DFT results

PBEsol predicts that rhombohedral AuInTe2 (space group R3m, No. 160) has a density of electronic states g(E) within roughly 0.2 eV on either side of the Fermi level of 0.236 states/eV per atom, a Fermi-surface average of vF of 4.516 10⁵ m/s, a G_VRH of 11.98 GPa, an isotropic Young's modulus in the Voigt–Reuss–Hill (VRH) scheme of 33.22 GPa, an elastic stiffness c11 of 77.28 GPa and an elastic stiffness c12 of 53.03 GPa.

BEEF-vdW predicts that monoclinic Ca2AuZn3 (space group Cm, No. 8) has a density of electronic states g(E) within roughly 0.2 eV on either side of the Fermi level of 0.592 states/eV per atom.

HSE06 gives hexagonal Y2Au2Te (space group P-6m2, No. 187) a density of electronic states g(E) within roughly 0.2 eV on either side of the Fermi level of 0.670 states/eV per atom, a G_VRH of 11.97 GPa, an isotropic Young's modulus in the Voigt–Reuss–Hill (VRH) scheme of 33.94 GPa, an elastic stiffness c11 of 114.2 GPa, an elastic stiffness c12 of 84.75 GPa and an elastic stiffness c13 of 43.78 GPa.

SCAN predicts that tetragonal FeCo2PdN (space group P4/mmm, No. 123) has a density of electronic states g(E) within roughly 0.2 eV on either side of the Fermi level of 0.555 states/eV per atom, an electron spin polarization in an energy window around EF of -74.88 % and a max. atomic spin moment ms of 3.027 μ_B.

BEEF-vdW gives rhombohedral Pd2In (space group R3m, No. 160) a density of electronic states g(E) within roughly 0.2 eV on either side of the Fermi level of 0.524 states/eV per atom, a direction-averaged ωp of 5.803 eV, an intraband plasma frequency ωp (E ∥ ab) of 5.835 eV, an intraband plasma energy for polarisation parallel to the c axis of 5.739 eV, a directionally averaged resistivity–mean free path product of 10.73 10⁻¹⁶ Ω m² and an in-plane ρ0 × λ (⊥ c) of 10.04 10⁻¹⁶ Ω m².

r2SCAN+SOC predicts that rhombohedral Zr4CN3 (space group R-3m, No. 166) (under +1.5% shear between [0001] and [1-100]) has a density of electronic states g(E) within roughly 0.2 eV on either side of the Fermi level of 0.295 states/eV per atom.

r2SCAN-L predicts that cubic CdIrNiPb (space group F-43m, No. 216) has a density of electronic states g(E) within roughly 0.2 eV on either side of the Fermi level of 0.832 states/eV per atom and a Fermi-surface average of vF of 3.862 10⁵ m/s.

HSE06 gives TaPt2 (space group I4/mmm) a density of electronic states g(E) within roughly 0.2 eV on either side of the Fermi level of 0.294 states/eV per atom and a Fermi-surface average of vF of 6.672 10⁵ m/s.

PBEsol gives tetragonal YZr2N3 (space group I4/mmm, No. 139) ((001) plane strained biaxially by +1%, remaining dimensions unchanged) a density of electronic states g(E) within roughly 0.2 eV on either side of the Fermi level of 0.274 states/eV per atom, an elastic strain energy of 4.464 meV atom⁻¹ and a half-trace of the in-plane stress tensor (compression negative) of 5.559 GPa.

optPBE-vdW gives hexagonal Ti2Sn (space group P-62m, No. 189) a density of electronic states g(E) within roughly 0.2 eV on either side of the Fermi level of 1.250 states/eV per atom.

PBEsol predicts that tetragonal Mg2Zr2Zn (space group I4/mmm, No. 139) has a density of electronic states g(E) within roughly 0.2 eV on either side of the Fermi level of 0.699 states/eV per atom, a G_VRH of 36.20 GPa, an isotropic Young's modulus in the Voigt–Reuss–Hill (VRH) scheme of 92.77 GPa, an elastic stiffness c11 of 105.0 GPa, an elastic stiffness c12 of 57.10 GPa and an elastic stiffness c13 of 56.30 GPa.

PBEsol gives trigonal ZnIr2Sn2 (space group P-3m1, No. 164) a density of electronic states g(E) within roughly 0.2 eV on either side of the Fermi level of 0.409 states/eV per atom, a G_VRH of 55.76 GPa, an isotropic Young's modulus in the Voigt–Reuss–Hill (VRH) scheme of 149.8 GPa, an elastic stiffness c11 of 217.0 GPa, an elastic stiffness c12 of 127.4 GPa and an elastic stiffness c13 of 119.5 GPa.

r2SCAN predicts that tetragonal Sr5Ga (space group P4/mmm, No. 123) (in the unit cell of Ca5Ga) has a density of electronic states g(E) within roughly 0.2 eV on either side of the Fermi level of 0.931 states/eV per atom, a direction-averaged ωp of 2.169 eV, an intraband plasma frequency ωp (E ∥ ab) of 2.520 eV, an intraband plasma energy for polarisation parallel to the c axis of 1.189 eV, a directionally averaged resistivity–mean free path product of 33.53 10⁻¹⁶ Ω m² and an in-plane ρ0 × λ (⊥ c) of 25.30 10⁻¹⁶ Ω m².

LDA gives trigonal V5Mo (space group P-3m1, No. 164) a density of electronic states g(E) within roughly 0.2 eV on either side of the Fermi level of 1.460 states/eV per atom.

HSE06 gives ZrTiW2Si2 (space group P4mm) a density of electronic states g(E) within roughly 0.2 eV on either side of the Fermi level of 0.560 states/eV per atom.

OFR2 predicts that tetragonal SrHfAu2 (space group P4/mmm, No. 123) (in the unit cell of SrHfPd2) has a density of electronic states g(E) within roughly 0.2 eV on either side of the Fermi level of 0.730 states/eV per atom.

PBEsol predicts that Hf2Ru (space group P4/mmm) has a density of electronic states g(E) within roughly 0.2 eV on either side of the Fermi level of 0.692 states/eV per atom, a direction-averaged ωp of 4.200 eV, an intraband plasma frequency ωp (E ∥ ab) of 4.521 eV, an intraband plasma energy for polarisation parallel to the c axis of 3.471 eV, a directionally averaged resistivity–mean free path product of 12.87 10⁻¹⁶ Ω m² and an in-plane ρ0 × λ (⊥ c) of 11.42 10⁻¹⁶ Ω m².

AM05+U gives trigonal RbMoSeO6 (space group P312, No. 149) (under uniaxial strain of +1% in the [11-20] direction) a density of electronic states g(E) within roughly 0.2 eV on either side of the Fermi level of 0.193 states/eV per atom.

WC gives SrCd2O3 (space group Cmmm) (on the lattice of SrCu2O3) a density of electronic states g(E) within roughly 0.2 eV on either side of the Fermi level of 0.266 states/eV per atom.

PBEsol gives YScCu2Ga2 (space group P-3m1) (at 9 GPa) a density of electronic states g(E) within roughly 0.2 eV on either side of the Fermi level of 0.497 states/eV per atom.

OFR2 predicts that monoclinic Au4SnSb (space group C2/m, No. 12) has a density of electronic states g(E) within roughly 0.2 eV on either side of the Fermi level of 0.413 states/eV per atom.

PBEsol predicts that ScV5 (space group Cmmm) has a density of electronic states g(E) within roughly 0.2 eV on either side of the Fermi level of 1.548 states/eV per atom, a G_VRH of 22.57 GPa, an isotropic Young's modulus in the Voigt–Reuss–Hill (VRH) scheme of 64.32 GPa, a Poisson's ratio (Hill) of 0.425, a longitudinal sound velocity vl (polycrystalline) of 5.456 km/s and an aggregate shear-wave velocity VS of 1.973 km/s.

PBEsol predicts that tetragonal BaAg2As2 (space group P4/mmm, No. 123) has a density of electronic states g(E) within roughly 0.2 eV on either side of the Fermi level of 0.395 states/eV per atom, a direction-averaged ωp of 5.574 eV, an intraband plasma frequency ωp (E ∥ ab) of 4.220 eV, an intraband plasma energy for polarisation parallel to the c axis of 7.589 eV, a directionally averaged resistivity–mean free path product of 14.17 10⁻¹⁶ Ω m² and an in-plane ρ0 × λ (⊥ c) of 21.39 10⁻¹⁶ Ω m².

PBEsol gives orthorhombic PbSi3CGe3 (space group Pmm2, No. 25) ((100)-plane biaxial strain: +1.2%) a density of electronic states g(E) within roughly 0.2 eV on either side of the Fermi level of 0.031 states/eV per atom, an elastic strain energy of 3.225 meV atom⁻¹ and a half-trace of the in-plane stress tensor (compression negative) of 2.098 GPa.

r2SCAN+D3(BJ) gives orthorhombic Cd2Ag3 (space group Immm, No. 71) (under uniaxial strain of -4.5% in the [001] direction) a density of electronic states g(E) within roughly 0.2 eV on either side of the Fermi level of 0.268 states/eV per atom.

HSE03 predicts that orthorhombic Gd2Mn2Si5Ge (space group Amm2, No. 38) has a density of electronic states g(E) within roughly 0.2 eV on either side of the Fermi level of 0.464 states/eV per atom, an electron spin polarization in an energy window around EF of -48.58 % and a max. atomic spin moment ms of 6.965 μ_B.

r2SCAN gives hexagonal Ta2WNbP4 (space group P-6m2, No. 187) a density of electronic states g(E) within roughly 0.2 eV on either side of the Fermi level of 0.304 states/eV per atom.

rSCAN predicts that cubic V (space group Fd-3m, No. 227) has a density of electronic states g(E) within roughly 0.2 eV on either side of the Fermi level of 1.438 states/eV per atom.

optB88-vdW gives tetragonal YZrSb (space group P4/nmm, No. 129) a density of electronic states g(E) within roughly 0.2 eV on either side of the Fermi level of 0.937 states/eV per atom.

LDA gives TaMoAs2 (space group Imm2) a density of electronic states g(E) within roughly 0.2 eV on either side of the Fermi level of 0.359 states/eV per atom and a Fermi-surface average of vF of 4.753 10⁵ m/s.

optB86b-vdW predicts that trigonal NbRuMo4 (space group P3m1, No. 156) has a density of electronic states g(E) within roughly 0.2 eV on either side of the Fermi level of 0.809 states/eV per atom.

PBEsol predicts that cubic ScRuNiIn (space group F-43m, No. 216) has a density of electronic states g(E) within roughly 0.2 eV on either side of the Fermi level of 0.348 states/eV per atom, a Fermi-surface average of vF of 3.738 10⁵ m/s, a G_VRH of 63.16 GPa, an isotropic Young's modulus in the Voigt–Reuss–Hill (VRH) scheme of 166.8 GPa, an elastic stiffness c11 of 212.5 GPa and an elastic stiffness c12 of 125.8 GPa.